optB88-vdW//r2SCAN+rVV10 predicts that tetrakis(dimethylamido)hafnium adsorbed on a full inhibitor layer of butylamine (bound by BuNH2 → C4H10N* + ½ H2; 2.5 per nm²), less one molecule per cell, on bare Ru(0001) (1.57 nm² cell) (remark: not checked against measurements) has a non-dissociative adsorption energy (negative if bound) of -1.54 eV.
r2SCAN+rVV10 predicts that MoF6 adsorbed on a full inhibitor layer of trimethoxy(propyl)silane (bound by Si(nPr)(OMe)3 → SiC5H13O2* + CH2O* + ½ H2; 2.0 per nm²) on W(110) (clean surface) (lateral cell area: 1.48 nm²) (remark: not checked against measurements; the adsorbed precursor is ionized, so this holds only at about one per cell) has a non-dissociative adsorption energy (negative if bound) of -2.29 eV.
HSE06-D3(BJ)//r2SCAN+rVV10 predicts that MoO2Cl2 adsorbed on a full inhibitor layer of 1,2,4-triazole (bound by triazole + OH* → C2H2N3* + H2O; 3.4 per nm²) on a-SiO2 with an OH site density of 4.1 sites/nm² (lateral cell area: 1.45 nm²) (remark: not checked against measurements; one patch of a glass that a learned potential made; the slab has a lower form) has a non-dissociative adsorption energy (negative if bound) of -1.15 eV.
HSE06-D3(BJ)//r2SCAN+rVV10 predicts that MoCl5 adsorbed on a full inhibitor layer of (dimethylamino)trimethylsilane (bound by SiMe3(NMe2) + H* → SiC3H9* + C2H7N; 2.0 per nm²), less one molecule per cell, on β-Si3N4(0001) surface terminated with 6.0 OH nm⁻² and 6.0 NH nm⁻² (lateral cell area: 1.50 nm²) (remark: not checked against measurements; the slab has a lower form) has a non-dissociative adsorption energy (negative if bound) of -1.46 eV.
optB88-vdW//r2SCAN+rVV10 gives butylsilane adsorbed on clean (100)-oriented TiN surface (lateral cell area: 1.16 nm²) (remark: not checked against measurements) a non-dissociative adsorption energy (negative if bound) of -1.00 eV.